DFT results

Formula	Case	Functional	Remark	Result
Ir(hfac)(CO)<sub>2</sub>* → Ir(hfac)(CO)* + CO* on Ir(211) with 7.7 O atoms nm⁻² preadsorbed	1.82 nm² cell, hfac: hexafluoroacetylacetonate	r2SCAN+rVV10//rev-vdW-DF2	the same calculation in rev-vdW-DF2 missed its lab check on clean surfaces' barriers; the barrier may be far too high, as the path may not begin at the reactant's lowest pose	activation energy from the adsorbed reactant 0.67 eV; transition-state energy referenced to the vapour-phase reactant -1.34 eV
the reaction CH3OH* → CH3* + OH* on Ru(10-15) precovered with 8.9 CO per nm²	1.35 nm² cell	rev-vdW-DF2	this method missed its lab check on clean surfaces' barriers; the layer rearranges into a higher form than its reference, and a lower one may exist; the search may have missed a lower arrangement of the layer	activation energy from the adsorbed reactant 1.60 eV; reverse E<sub>a</sub> relative to isolated adsorbed products 2.11 eV; transition-state energy referenced to the vapour-phase reactant 0.65 eV; ΔE<sub>a</sub>,app (covered − clean), with gas-phase reference states 0.49 eV